Simulation summary

DFT-PBEsol predicts that a platinum interstitial defect in β-silicon nitride (neutral charge state) has a Pt self-force constant along the softest principal axis of 4.9 eV/Å², an on-site force constant of Pt along the intermediate principal axis of 5.8 eV/Å² and an on-site force constant of Pt along the stiffest direction of 5.8 eV/Å².